Simulation summary

[PBE] ZnGeN2 (P21/c): shortest Zn nearest-neighbor distance = 2.004 angstrom